## Si22C22O33H66 supercell representing low-k OSG (SiCOH) with one terminal methyl per Si, one NO molecule, saddle point at a single cell's diffusion bottleneck, whose center is 1.61 Å from the closest atom of the guest-free glass, closest contact d(O–H) = 2.47 Å
r2SCAN+rVV10 results
remark: the glass is a bond-switching model; the search can miss sites where the gas takes an electron or reacts; what the saddle joins is unconfirmed; a lower path may be missing; the top is approximate, as no saddle converged
harmonic vibrational frequency of the guest's highest mode with the glass atoms frozen: 1970 cm-1
harmonic vibrational frequency of the guest's 2nd highest mode with the glass atoms frozen: 190 cm-1
3rd highest guest harmonic frequency in the frozen-host approximation: 150 cm-1
4th highest harmonic eigenfrequency of the guest with the glass immobilised: 110 cm-1
5th highest harmonic eigenfrequency of the guest with the glass immobilised: 80 cm-1

## non-crystalline TiSi2O6, one CH4 molecule, guest stationary in the most stable position of one cell, its centre 3.2 Å from the nearest atom of the empty glass, nearest guest–host pair H–O at 2.72 Å
r2SCAN+rVV10 results
remark: a learned potential made the glass
harmonic vibrational frequency of the guest's highest mode with the glass atoms frozen: 3140 cm-1
harmonic vibrational frequency of the guest's 2nd highest mode with the glass atoms frozen: 3130 cm-1
3rd highest guest harmonic frequency in the frozen-host approximation: 3100 cm-1
4th highest harmonic eigenfrequency of the guest with the glass immobilised: 3000 cm-1
5th highest harmonic eigenfrequency of the guest with the glass immobilised: 1540 cm-1
6th highest harmonic eigenfrequency of the guest with the glass immobilised: 1530 cm-1

## non-crystalline MgAl2O4, one H2 molecule, guest stationary in the most stable position of one cell, its centre 2.45 Å from the nearest atom of the empty glass, nearest guest–host pair H–O at 2.28 Å
r2SCAN+rVV10 results
remark: a learned potential made the glass
harmonic vibrational frequency of the guest's highest mode with the glass atoms frozen: 4270 cm-1
harmonic vibrational frequency of the guest's 2nd highest mode with the glass atoms frozen: 640 cm-1
3rd highest guest harmonic frequency in the frozen-host approximation: 550 cm-1
4th highest harmonic eigenfrequency of the guest with the glass immobilised: 500 cm-1
5th highest harmonic eigenfrequency of the guest with the glass immobilised: 400 cm-1
6th highest harmonic eigenfrequency of the guest with the glass immobilised: 290 cm-1

## non-crystalline As2Se3, one CO molecule, saddle point at a single cell's diffusion bottleneck, whose center is 1.31 Å from the closest atom of the guest-free glass, closest contact d(O–As) = 2.96 Å
r2SCAN+rVV10 results
remark: a learned potential made the glass; a lower path may be missing
harmonic vibrational frequency of the guest's highest mode with the glass atoms frozen: 2060 cm-1
harmonic vibrational frequency of the guest's 2nd highest mode with the glass atoms frozen: 250 cm-1
3rd highest guest harmonic frequency in the frozen-host approximation: 190 cm-1
4th highest harmonic eigenfrequency of the guest with the glass immobilised: 170 cm-1
5th highest harmonic eigenfrequency of the guest with the glass immobilised: 130 cm-1

## non-crystalline HfAl2O5, one Ar atom, guest stationary in the most stable position of one cell, its centre 0.74 Å from the nearest atom of the empty glass, nearest guest–host pair Ar–O at 2.59 Å
r2SCAN+rVV10 results
remark: a learned potential made the glass; bonds of the glass change; counted from a lower form of the glass
harmonic vibrational frequency of the guest's highest mode with the glass atoms frozen: 240 cm-1
harmonic vibrational frequency of the guest's 2nd highest mode with the glass atoms frozen: 180 cm-1
3rd highest guest harmonic frequency in the frozen-host approximation: 170 cm-1

## SiOₓ (amorphous, x = 1.75, cell formula Si40O70), one He atom, at one cell's bottleneck, in a ring of 7 Si and 6 O atoms, centred 2.45 Å from the nearest atom of the undisturbed glass, closest contact He to O 2.52 Å, at the transition state
r2SCAN+rVV10 results
remark: the glass is a bond-switching model
harmonic vibrational frequency of the guest's highest mode with the glass atoms frozen: 330 cm-1
harmonic vibrational frequency of the guest's 2nd highest mode with the glass atoms frozen: 180 cm-1

## amorphous GeO2, one HF molecule, at one cell's lowest site, centred 2.43 Å from the nearest atom of the undisturbed glass, closest contact H to O 1.50 Å, at rest
r2SCAN+rVV10 results
remark: a learned potential made the glass
harmonic vibrational frequency of the guest's highest mode with the glass atoms frozen: 2880 cm-1
harmonic vibrational frequency of the guest's 2nd highest mode with the glass atoms frozen: 1020 cm-1
3rd highest guest harmonic frequency in the frozen-host approximation: 810 cm-1
4th highest harmonic eigenfrequency of the guest with the glass immobilised: 290 cm-1
5th highest harmonic eigenfrequency of the guest with the glass immobilised: 200 cm-1
6th highest harmonic eigenfrequency of the guest with the glass immobilised: 140 cm-1